Simulation summary

According to r2SCAN+rVV10, the reaction Si-H* + PCl3 → Si-PCl2* + HCl (ligand exchange on a hydrogen-ended surface) on Si(100)-(2×1), with one H on each dimer atom (1.18 nm² cell) (remark: so low a frequency is only rough) has an imaginary wavenumber of the transition state (lower limit) of 191 cm^-1.